Computed values

Fe2InSnO6 (space group P1) / r2SCAN+U / bulk modulus 184 GPa
Sc2Cu3Al (space group P63/mmc) / r2SCAN meta-GGA / bulk modulus 111 GPa
Co6Ga5Al (space group Cmmm) / r2SCAN meta-GGA / bulk modulus 184 GPa
LaYPdCu (space group Amm2) / r2SCAN meta-GGA / bulk modulus 68 GPa
NdAg2Ge2 (space group I4/mmm) / r2SCAN meta-GGA / bulk modulus 91 GPa
KNa2NiO2 (space group P21/c) / r2SCAN meta-GGA / bulk modulus 42 GPa
ScMg2Ni (space group I4/mmm) / r2SCAN meta-GGA / bulk modulus 58 GPa
Ca3Mg11 (space group Immm) / r2SCAN meta-GGA / bulk modulus 31 GPa
Sr(BH4)2 (strontium tetrahydroborate) (space group Pbcn) / r2SCAN meta-GGA / bulk modulus 24 GPa
Hf4AuInN2 (space group P-6m2) / r2SCAN meta-GGA / bulk modulus 172 GPa
La8Ge5As (space group I-4) / r2SCAN meta-GGA / bulk modulus 54 GPa
spinel Er2MgSe4 / r2SCAN+rVV10 / bulk modulus 60 GPa
Co13Ga3 (space group Amm2) / r2SCAN meta-GGA / bulk modulus 185 GPa
isokite (CaMg(PO4)F) / r2SCAN meta-GGA / bulk modulus 103 GPa
CaRhGa6 (space group P4/mmm) / r2SCAN meta-GGA / bulk modulus 81 GPa
Rb2SnO2 (space group P212121) / r2SCAN meta-GGA / bulk modulus 20 GPa
Mn4Co8Ga3As (space group R-3m) / r2SCAN meta-GGA / bulk modulus 198 GPa
Rb2Hg3Sn2S8 (space group P21/c) / r2SCAN+rVV10 / bulk modulus 20 GPa
ZnWN2 (space group P63/mmc) / r2SCAN meta-GGA / bulk modulus 289 GPa
Dy2O2(SO4) (dysprosium oxysulfate) (space group C2/c) / r2SCAN meta-GGA / bulk modulus 138 GPa
VBe12 (space group I4/mmm) / r2SCAN meta-GGA / bulk modulus 132 GPa
laurionite-type lead hydroxide iodide / r2SCAN meta-GGA / bulk modulus 25 GPa
AgCuIn2Se4 (space group I-42m) / r2SCAN+rVV10 / bulk modulus 60 GPa
Sc4Ru3Pt (space group R-3m) / r2SCAN meta-GGA / bulk modulus 155 GPa
Ba12Sr6Mg (space group R-3) / r2SCAN meta-GGA / bulk modulus 9 GPa
Tl3ZrF7 (space group R3m) / r2SCAN meta-GGA / bulk modulus 32 GPa
Y2Au4Zn5 (space group Fmmm) / r2SCAN meta-GGA / bulk modulus 108 GPa
Sr2InGa7 (space group P-4m2) / r2SCAN meta-GGA / bulk modulus 56 GPa
CaNiH3BP2O10 (space group C2/c) / r2SCAN+U / bulk modulus 81 GPa
Y3Pd4Ga4 (space group Immm) / r2SCAN meta-GGA / bulk modulus 108 GPa
NiPdPtGa (space group Pmmm) / r2SCAN meta-GGA / bulk modulus 201 GPa
La2AuGaSe5 (space group Cmc21) / r2SCAN+rVV10 / bulk modulus 56 GPa